[r2SCAN] LaPr2N3 [Immm]: minimum praseodymium–nitrogen bond distance d_min = 2.61 angstrom, minimum lanthanum–nitrogen bond distance d_min = 2.62 angstrom
[r2SCAN] Mo1 Ta2 W1 [P4/mmm, No. 123]: minimum tantalum–molybdenum bond distance d_min = 2.78 angstrom, minimum tantalum–tungsten bond distance d_min = 2.79 angstrom